First-principles data

[WC] IrMoTaV (F-43m): computed VBM–CBM gap = 0.0 eV
[DFT-r2SCAN] Pd3Y2Zn (P4/mmm), lattice parameters set to MgY2Pd3 values: computed VBM–CBM gap = 0.0 eV
[DFT-r2SCAN] Cs2MgH4 (I4/mmm): computed VBM–CBM gap = 3.5 eV
[DFT-PBEsol] hexagonal Ni2In (P63/mmc): computed VBM–CBM gap = 0.0 eV
[DFT-HSE06] HfZr2Pt4Bi4 (I-42m), +3.38% shear strain between [100] and [001]: computed VBM–CBM gap = 0.6 eV
[DFT-r2SCAN] SnCdZn2Ca2Ba (R3m): computed VBM–CBM gap = 0.0 eV
[HISS] RuCu4Al5 (C2/m): computed VBM–CBM gap = 0.0 eV
[DFT-HSE06] ZnAg2La4Mg (R-3m): computed VBM–CBM gap = 0.0 eV
[HSE06+D3] Te2O2SeS (Pm), ε_biax = +1% in the (001) plane: computed VBM–CBM gap = 2.2 eV
[DFT-HSE06] YAg7O12 (Im-3): computed VBM–CBM gap = 0.0 eV
[HSE06+D3(BJ)] S (P2_1/c), ε_biax = -3.6% in the (100) plane: computed VBM–CBM gap = 3.3 eV [experiment: unstrained S (Fddd): band gap = 2.65 eV (298 K)]
[DFT-r2SCAN] AgCuAsO3 (Pc): computed VBM–CBM gap = 1.1 eV